First-principles data

Formula  Space group  Case  Theory  Remark  Result
A15 Nb3Ga  Pm-3n  r2SCAN structure  r²SCAN + SOC  the lattice has imaginary phonons at 295 K in one or more functionals  G/A (ballistic) across (001) 0.917 ×10¹⁵ S/m²; G/A (ballistic) across (110) 0.976 ×10¹⁵ S/m²; G/A (ballistic) across (111) 1.00 ×10¹⁵ S/m²
Sr5Sn3  I4/mcm  r2SCAN structure  r²SCAN + SOC  the structure isn't fully relaxed; its Fermi surface is small, so slight doping could change this greatly  G/A (ballistic) across (001) 0.0199 ×10¹⁵ S/m²; G/A (ballistic) across (100) 0.0272 ×10¹⁵ S/m²; G/A (ballistic) across (110) 0.0283 ×10¹⁵ S/m²; G/A (ballistic) across (101) 0.0266 ×10¹⁵ S/m²; G/A (ballistic) across (111) 0.0278 ×10¹⁵ S/m²
trinickel boride (Ni₃B)  Pnma  r2SCAN structure, axes c < a < b  PBEsol  -  G/A (ballistic) across (001) 0.732 ×10¹⁵ S/m²; G/A (ballistic) across (100) 0.540 ×10¹⁵ S/m²; G/A (ballistic) across (010) 0.816 ×10¹⁵ S/m²; G/A (ballistic) across (110) 0.666 ×10¹⁵ S/m²; G/A (ballistic) across (101) 0.682 ×10¹⁵ S/m²; G/A (ballistic) across (011) 0.779 ×10¹⁵ S/m²
ZrCuSi₂  P4/nmm  r2SCAN structure  LAK  -  G/A (ballistic) across (001) 0.373 ×10¹⁵ S/m²; G/A (ballistic) across (100) 0.547 ×10¹⁵ S/m²; G/A (ballistic) across (110) 0.502 ×10¹⁵ S/m²; G/A (ballistic) across (101) 0.538 ×10¹⁵ S/m²; G/A (ballistic) across (111) 0.503 ×10¹⁵ S/m²
YNiGe  Pnma  r2SCAN structure, axes b < a < c  r²SCAN  -  G/A (ballistic) across (111) 0.521 ×10¹⁵ S/m²
ordered Mg₀.₅Cd₀.₅  Pmma  r2SCAN structure, axes b < a < c  r²SCAN + SOC  -  G/A (ballistic) across (111) 0.597 ×10¹⁵ S/m²
NbNiSi  Pnma  r2SCAN structure, axes b < a < c  HSE06  -  G/A (ballistic) across (001) 0.378 ×10¹⁵ S/m²; G/A (ballistic) across (100) 0.490 ×10¹⁵ S/m²; G/A (ballistic) across (010) 0.306 ×10¹⁵ S/m²; G/A (ballistic) across (110) 0.348 ×10¹⁵ S/m²; G/A (ballistic) across (101) 0.445 ×10¹⁵ S/m²; G/A (ballistic) across (011) 0.334 ×10¹⁵ S/m²
Au  Fm-3m  -  RPBE  not checked against measurements  G/A (ballistic) across (001) 0.838 ×10¹⁵ S/m²; G/A (ballistic) across (110) 0.872 ×10¹⁵ S/m²; G/A (ballistic) across (111) 0.817 ×10¹⁵ S/m²; ballistic conductance per area, mean over all planes 0.850 ×10¹⁵ S/m²
RuSb  Pnma  -  HSE06  not checked against measurements; this method has a lower state, which isn't used  G/A (ballistic) across (111) 0.616 ×10¹⁵ S/m²; ballistic conductance per area, mean over all planes 0.564 ×10¹⁵ S/m²
Mo₅Ge₃  I4/mcm  r2SCAN structure  LAK  -  G/A (ballistic) across (001) 0.504 ×10¹⁵ S/m²; G/A (ballistic) across (100) 0.432 ×10¹⁵ S/m²; G/A (ballistic) across (110) 0.400 ×10¹⁵ S/m²; G/A (ballistic) across (101) 0.482 ×10¹⁵ S/m²; G/A (ballistic) across (111) 0.473 ×10¹⁵ S/m²
LaNi₂AsN  Cmcm  r2SCAN structure, axes a < c < b  HSE06  -  G/A (ballistic) across (001) 0.535 ×10¹⁵ S/m²; G/A (ballistic) across (100) 0.526 ×10¹⁵ S/m²; G/A (ballistic) across (010) 0.292 ×10¹⁵ S/m²; G/A (ballistic) across (110) 0.517 ×10¹⁵ S/m²; G/A (ballistic) across (101) 0.514 ×10¹⁵ S/m²; G/A (ballistic) across (011) 0.498 ×10¹⁵ S/m²
AuPb3  I-42m  r2SCAN structure  PBEsol  -  G/A (ballistic) across (001) 0.443 ×10¹⁵ S/m²; G/A (ballistic) across (100) 0.319 ×10¹⁵ S/m²; G/A (ballistic) across (110) 0.316 ×10¹⁵ S/m²; G/A (ballistic) across (101) 0.427 ×10¹⁵ S/m²; G/A (ballistic) across (111) 0.413 ×10¹⁵ S/m²
Rb₂Hg₇  P3̄m1  r2SCAN structure  PBEsol  -  G/A (ballistic) across (0001) 0.264 ×10¹⁵ S/m²; G/A (ballistic) across (101̄0) 0.267 ×10¹⁵ S/m²; G/A (ballistic) across (112̄0) 0.272 ×10¹⁵ S/m²; G/A (ballistic) across (101̄1) 0.278 ×10¹⁵ S/m²
LuNiGa₂  Cmcm  r2SCAN structure, axes a < c < b  PBEsol  -  G/A (ballistic) across (001) 0.347 ×10¹⁵ S/m²; G/A (ballistic) across (100) 0.559 ×10¹⁵ S/m²; G/A (ballistic) across (010) 0.375 ×10¹⁵ S/m²; G/A (ballistic) across (110) 0.540 ×10¹⁵ S/m²; G/A (ballistic) across (101) 0.520 ×10¹⁵ S/m²; G/A (ballistic) across (011) 0.400 ×10¹⁵ S/m²
ZrMoSi  Pnma  r2SCAN structure, axes b < a < c  r²SCAN  -  G/A (ballistic) across (001) 0.354 ×10¹⁵ S/m²; G/A (ballistic) across (100) 0.396 ×10¹⁵ S/m²; G/A (ballistic) across (010) 0.307 ×10¹⁵ S/m²; G/A (ballistic) across (110) 0.322 ×10¹⁵ S/m²; G/A (ballistic) across (101) 0.376 ×10¹⁵ S/m²; G/A (ballistic) across (011) 0.307 ×10¹⁵ S/m²
Sc3TlC  Pm-3m  r2SCAN structure  HSE06  its Fermi surface is small, so slight doping could change this greatly  G/A (ballistic) across (001) 0.0217 ×10¹⁵ S/m²; G/A (ballistic) across (110) 0.0196 ×10¹⁵ S/m²; G/A (ballistic) across (111) 0.0201 ×10¹⁵ S/m²
TaNiTe2  Pmna  r2SCAN structure, axes c < b < a  HSE06  without dispersion, so weakly bound layers or chains may lie too far apart  G/A (ballistic) across (001) 0.302 ×10¹⁵ S/m²; G/A (ballistic) across (100) 0.0942 ×10¹⁵ S/m²; G/A (ballistic) across (010) 0.0675 ×10¹⁵ S/m²; G/A (ballistic) across (110) 0.0895 ×10¹⁵ S/m²; G/A (ballistic) across (101) 0.253 ×10¹⁵ S/m²; G/A (ballistic) across (011) 0.249 ×10¹⁵ S/m²
Sc₃Ni₂Si₃  Cmcm  r2SCAN structure, axes a < b < c  r²SCAN  -  G/A (ballistic) across (001) 0.200 ×10¹⁵ S/m²; G/A (ballistic) across (100) 0.300 ×10¹⁵ S/m²; G/A (ballistic) across (010) 0.294 ×10¹⁵ S/m²; G/A (ballistic) across (110) 0.302 ×10¹⁵ S/m²; G/A (ballistic) across (101) 0.293 ×10¹⁵ S/m²; G/A (ballistic) across (011) 0.266 ×10¹⁵ S/m²
SrHg₂  Imma  r2SCAN structure, axes a < b < c  PBEsol  -  G/A (ballistic) across (001) 0.414 ×10¹⁵ S/m²; G/A (ballistic) across (100) 0.421 ×10¹⁵ S/m²; G/A (ballistic) across (010) 0.396 ×10¹⁵ S/m²; G/A (ballistic) across (110) 0.456 ×10¹⁵ S/m²; G/A (ballistic) across (101) 0.430 ×10¹⁵ S/m²; G/A (ballistic) across (011) 0.448 ×10¹⁵ S/m²
TaRuP  Pnma  r2SCAN structure, axes b < a < c  r²SCAN  -  G/A (ballistic) across (111) 0.200 ×10¹⁵ S/m²
BaCuSn₂  Cmcm  r2SCAN structure, axes c < a < b  PBEsol  -  G/A (ballistic) across (001) 0.467 ×10¹⁵ S/m²; G/A (ballistic) across (100) 0.433 ×10¹⁵ S/m²; G/A (ballistic) across (010) 0.230 ×10¹⁵ S/m²; G/A (ballistic) across (110) 0.433 ×10¹⁵ S/m²; G/A (ballistic) across (101) 0.424 ×10¹⁵ S/m²; G/A (ballistic) across (011) 0.462 ×10¹⁵ S/m²
MgZn2-type ScRu₂  -  r2SCAN structure  r²SCAN  -  G/A (ballistic) across (0001) 0.927 ×10¹⁵ S/m²; G/A (ballistic) across (101̄0) 0.580 ×10¹⁵ S/m²; G/A (ballistic) across (112̄0) 0.601 ×10¹⁵ S/m²; G/A (ballistic) across (101̄1) 0.709 ×10¹⁵ S/m²
Lu₃TlC  Pm3̄m  r2SCAN structure  PBEsol  its Fermi surface is small, so slight doping could change this greatly  G/A (ballistic) across (001) 0.0367 ×10¹⁵ S/m²; G/A (ballistic) across (110) 0.0337 ×10¹⁵ S/m²; G/A (ballistic) across (111) 0.0344 ×10¹⁵ S/m²
LuNi₂Ge₂  I4/mmm  -  PBEsol  not checked against measurements  G/A (ballistic) across (001) 0.804 ×10¹⁵ S/m²; G/A (ballistic) across (100) 0.650 ×10¹⁵ S/m²; G/A (ballistic) across (110) 0.629 ×10¹⁵ S/m²; G/A (ballistic) across (101) 0.698 ×10¹⁵ S/m²; G/A (ballistic) across (111) 0.658 ×10¹⁵ S/m²; ballistic conductance per area, mean over all planes 0.718 ×10¹⁵ S/m²
Hf₆NiSb₂  P6̄2m  r2SCAN structure  LAK  -  G/A (ballistic) across (0001) 0.761 ×10¹⁵ S/m²; G/A (ballistic) across (101̄0) 0.129 ×10¹⁵ S/m²; G/A (ballistic) across (112̄0) 0.127 ×10¹⁵ S/m²; G/A (ballistic) across (101̄1) 0.669 ×10¹⁵ S/m²
LaRuSi  P4/nmm  r2SCAN structure  r²SCAN  -  G/A (ballistic) across (001) 0.522 ×10¹⁵ S/m²; G/A (ballistic) across (100) 0.426 ×10¹⁵ S/m²; G/A (ballistic) across (110) 0.436 ×10¹⁵ S/m²; G/A (ballistic) across (101) 0.490 ×10¹⁵ S/m²; G/A (ballistic) across (111) 0.468 ×10¹⁵ S/m²
Mo2CoB2  Immm  -  LAK  not checked against measurements  G/A (ballistic) across (111) 0.747 ×10¹⁵ S/m²; ballistic conductance per area, mean over all planes 0.731 ×10¹⁵ S/m²
BaPtSb  P6̄m2  r2SCAN structure  r²SCAN  without dispersion, so weakly bound layers or chains may lie too far apart  G/A (ballistic) across (0001) 0.157 ×10¹⁵ S/m²; G/A (ballistic) across (101̄0) 0.486 ×10¹⁵ S/m²; G/A (ballistic) across (112̄0) 0.500 ×10¹⁵ S/m²; G/A (ballistic) across (101̄1) 0.405 ×10¹⁵ S/m²
TaNi₂Te₂  Pnma  r2SCAN structure, axes b < a < c  LAK  without dispersion, so weakly bound layers or chains may lie too far apart  G/A (ballistic) across (111) 0.403 ×10¹⁵ S/m²
D011 Al₃Ni  -  r2SCAN structure, axes c < a < b  HSE06  -  G/A (ballistic) across (001) 0.486 ×10¹⁵ S/m²; G/A (ballistic) across (100) 0.432 ×10¹⁵ S/m²; G/A (ballistic) across (010) 0.547 ×10¹⁵ S/m²; G/A (ballistic) across (110) 0.497 ×10¹⁵ S/m²; G/A (ballistic) across (101) 0.467 ×10¹⁵ S/m²; G/A (ballistic) across (011) 0.500 ×10¹⁵ S/m²
hexagonal barium titanium sulfide  P6₃/mmc  r2SCAN structure  r²SCAN + SOC  its Fermi surface is small, so slight doping could change this greatly; it has a gap, or nearly one, in some functional, so may be no metal  G/A (ballistic) across (0001) 0.0160 ×10¹⁵ S/m²; G/A (ballistic) across (101̄0) 0.0142 ×10¹⁵ S/m²; G/A (ballistic) across (112̄0) 0.0144 ×10¹⁵ S/m²; G/A (ballistic) across (101̄1) 0.0146 ×10¹⁵ S/m²
CaPd2Al3  P6/mmm  r2SCAN structure  r²SCAN + SOC  -  G/A (ballistic) across (0001) 0.476 ×10¹⁵ S/m²; G/A (ballistic) across (101̄0) 0.345 ×10¹⁵ S/m²; G/A (ballistic) across (112̄0) 0.338 ×10¹⁵ S/m²; G/A (ballistic) across (101̄1) 0.479 ×10¹⁵ S/m²